Computed values

PBEsol predicts that SrZn2Ag3 (space group P6/mmm) has an electrical resistivity at 300 K of 9.0 uOhm cm.